Calculated properties

DFT-PBEsol gives PbHg2MgTe4 (R3m) a computed band gap of 0.2 eV.
DFT-HSE06 gives Mn2Fe2Pd3 (Imm2) a computed band gap of 0.0 eV.